First-principles data

* 2H-SnS2: vdW-DF2 rigidity modulus μ of the isotropic aggregate 16.4 GPa, polycrystalline elastic modulus E 41.2 GPa, isotropic transverse contraction ratio 0.259, second-order elastic constant C11 96.5 GPa, second-order elastic constant C12 27.3 GPa, second-order elastic constant C13 11.5 GPa
* SrGe2 (space group P-3m1), on the r2SCAN structure: HSE06 with spin-orbit coupling calculated band gap 0.00 eV